First-principles data

- Ge, C–S complex (C$_{\mathrm{Ge}}$–S$_{\mathrm{Ge}}$), experimental lattice constants, q = 0: r2SCAN Ge Bader charge averaged over 3 atoms located 2.7 Å from the center of the defect 0.46 e, Ge Bader charge averaged over 3 atoms located 3.3 Å from the center of the defect 0.25 e, Ge Bader charge averaged over 2 atoms located 4.0 Å from the center of the defect -0.01 e, Ge Bader charge averaged over 3 atoms located 4.9 Å from the center of the defect 0.00 e, Ge Bader charge averaged over 3 atoms located 5.3 Å from the center of the defect 0.00 e, Ge Bader charge averaged over 2 atoms located 5.6 Å from the center of the defect -0.01 e